First-principles data

compound & system & functional & remark & result \\
\hline
gas-phase dissociative ionization e⁻ + Si(O)HMe → Si(O)Me⁺ + H + 2 e⁻ & - & r2SCAN-D4//ωB97X-D3(BJ) & not checked against measurements & reaction threshold energy from thermochemistry at 0 K 11.67 eV \\
bare Rh(111) surface & reaction SiH3(NiPr2) → SiH3* + NiPr2* (dissociative adsorption), cell cross-section 0.99 nm² parallel to the surface & rev-vdW-DF2//r2SCAN+rVV10 & not checked against measurements; crowded by its periodic images; its electronic state is in doubt; other bonds change too; r2SCAN+rVV10's magnetism here may be an artefact & reaction energy from separated reactants to product -3.20 eV \\
a-SiO2 with OH coverage of 4.1 nm⁻² & Hf atom (in C12H33HfN4; bonded to 4 N, and to 2 O of the surface) of reacted Hf(NEtMe)4 (turned into C12H33HfN4 (with H from the slab, on O)), coverage 0.69 × 10¹⁴ cm⁻² & HSE06 ΔSCF on r2SCAN+rVV10 geometries & not checked against measurements; one small patch, and a learned potential made the glass; the surface is metastable, as it has a lower form; other products may be lower; less sure for a transition metal in a compound & Hf 4f7/2 binding energy minus that of Hf coordinated to 4 N in gas-phase TEMAHf 0.14 eV \\
polar Pca2₁ phase of Hf0.5Zr0.5O2 with 6.25 cat.% Sc and compensating vacancies on 1.56% of O sites & biaxially strained (0%) (111) film, one Hf15Zr15Sc2O63 special quasi-random supercell, monodomain state, direction 1 the long axis and direction 3 the polar axis, with P measured from fluorite & DFT (PBEsol) & not checked against measurements & elastic stiffness coefficient c11 (Voigt notation) 367 GPa; elastic stiffness coefficient c22 (Voigt notation) 377 GPa; elastic stiffness coefficient c33 (Voigt notation) 378 GPa; elastic stiffness coefficient c23 (Voigt notation) 128 GPa; elastic stiffness coefficient c13 (Voigt notation) 115 GPa; elastic stiffness coefficient c12 (Voigt notation) 148 GPa \\